## Hg₆Se₄TeS in C222
SevenNet-l3i5 (machine-learned potential) results
remark: without LO-TO splitting
highest phonon wavenumber at q = 0 (without LO–TO splitting): 217 cm-1

## Cs₂InBiBr₆ in Fm3̄m
PET-OMat-S (machine-learned potential) results
cell volume per atom: 43.2 Å^3/atom